crystal & space group & theory & enthalpy of mixing ΔH_mix from the R3m end members Ag₄Sb₄Se₇S and Na₄Sb₄Se₇S [meV per atom] \\
\hline
monoclinic ordered NaAgSb₂Se₃.₅S₀.₅ & Cm & PBEsol & 13.78 \\
monoclinic AgNa₃Sb₄Se₇S & Cm & PBEsol & 9.325 \\